Crystal, Space group, Functional, Result
Np₂Cs₂Se₅, "Cmce, #64", r2SCAN+rVV10, Np-projected spin moment magnitude from a calculation with spin-orbit coupling 2.94 μB; Se-projected spin moment magnitude from a calculation with spin-orbit coupling 0.10 μB; total spin magnetic moment with spin-orbit coupling 5.77 μB per formula unit
PtNaF₆, "P312, #149", DFT-r2SCAN, Pt-projected spin moment magnitude from a calculation with spin-orbit coupling 0.20 μB
Li4MnNp3Se8, R-3m, DFT-r2SCAN, Mn-projected spin moment magnitude from a calculation with spin-orbit coupling 4.48 μB; Np-projected spin moment magnitude from a calculation with spin-orbit coupling 3.35 μB
RbLiMnTe2, I-4m2, r2SCAN+rVV10, Mn-projected spin moment magnitude from a calculation with spin-orbit coupling 4.30 μB
Zr4CrBi2, I4/mcm, DFT-r2SCAN, Zr-projected spin moment magnitude from a calculation with spin-orbit coupling 0.28 μB; Cr-projected spin moment magnitude from a calculation with spin-orbit coupling 1.88 μB; total spin magnetic moment with spin-orbit coupling 0.06 μB per formula unit
CuPt₉Rh₂, "P4/mmm, #123", DFT-r2SCAN, Rh-projected spin moment magnitude from a calculation with spin-orbit coupling 0.16 μB
AmZnBa₂O₆, "Fm-3m, #225", DFT-r2SCAN, Am-projected spin moment magnitude from a calculation with spin-orbit coupling 3.03 μB
CeHICl, "P6₃mc, #186", r2SCAN+rVV10, Ce-projected spin moment magnitude from a calculation with spin-orbit coupling 0.93 μB; total spin magnetic moment with spin-orbit coupling 0.99 μB per formula unit
Mn₂TaTi₃, "P4/mmm, #123", DFT-r2SCAN, Mn-projected spin moment magnitude from a calculation with spin-orbit coupling 1.36 μB; total spin magnetic moment with spin-orbit coupling 1.01 μB per formula unit
CrNa₂Sb₂S₆, "C2/m, #12", DFT-r2SCAN, Cr-projected spin moment magnitude from a calculation with spin-orbit coupling 2.65 μB; total spin magnetic moment with spin-orbit coupling 2.40 μB per formula unit
PuCsHCl₆, "P1, #1", r2SCAN+rVV10, Pu-projected spin moment magnitude from a calculation with spin-orbit coupling 3.63 μB; total spin magnetic moment with spin-orbit coupling 3.85 μB per formula unit
kappa-FeMo₄Hf₉, -, DFT-r2SCAN, Fe-projected spin moment magnitude from a calculation with spin-orbit coupling 0.84 μB; total spin magnetic moment with spin-orbit coupling 0.86 μB per formula unit
Co₃MnHf₄, "Pmmm, #47", DFT-r2SCAN, Hf-projected spin moment magnitude from a calculation with spin-orbit coupling 0.16 μB; total spin magnetic moment with spin-orbit coupling 2.32 μB per formula unit
NpNbO4, C2/c, r2SCAN+U, Np-projected spin moment magnitude from a calculation with spin-orbit coupling 3.31 μB
PuRh₂Li₃S₆, "C2/m, #12", DFT-r2SCAN, Pu-projected spin moment magnitude from a calculation with spin-orbit coupling 4.33 μB
PtAgF₆, "P-1, #2", DFT-r2SCAN, Ag-projected spin moment magnitude from a calculation with spin-orbit coupling 0.47 μB; total spin magnetic moment with spin-orbit coupling 0.95 μB per formula unit
Yb₂BaSe₄, "Pnma, #62", r2SCAN+rVV10, Yb-projected spin moment magnitude from a calculation with spin-orbit coupling 0.58 μB
Pt₃Ni₆LaCa₂, "R-3m, #166", DFT-r2SCAN, Ni-projected spin moment magnitude from a calculation with spin-orbit coupling 0.48 μB; total spin magnetic moment with spin-orbit coupling 2.53 μB per formula unit
PuCeP₂, "R-3m, #166", DFT-r2SCAN, Ce-projected spin moment magnitude from a calculation with spin-orbit coupling 0.77 μB; Pu-projected spin moment magnitude from a calculation with spin-orbit coupling 4.46 μB; total spin magnetic moment with spin-orbit coupling 5.61 μB per formula unit
Sc₂MnTeO₈, "Cmmm, #65", r2SCAN+U, Mn-projected spin moment magnitude from a calculation with spin-orbit coupling 2.64 μB
HfGeMoO6, P42nm, r2SCAN+U, Mo-projected spin moment magnitude from a calculation with spin-orbit coupling 1.12 μB
Co3Pt, C2/m, DFT-r2SCAN, Co-projected spin moment magnitude from a calculation with spin-orbit coupling 2.04 μB; Pt-projected spin moment magnitude from a calculation with spin-orbit coupling 0.36 μB; total spin magnetic moment with spin-orbit coupling 6.09 μB per formula unit
HgCu₂Cs₃Cl₉, "P-3m1, #164", r2SCAN+rVV10, Cu-projected spin moment magnitude from a calculation with spin-orbit coupling 0.44 μB
perovskite RuPbO₃, "Pnma, #62", DFT-r2SCAN, Ru-projected spin moment magnitude from a calculation with spin-orbit coupling 1.10 μB; O-projected spin moment magnitude from a calculation with spin-orbit coupling 0.17 μB; total spin magnetic moment with spin-orbit coupling 1.99 μB per formula unit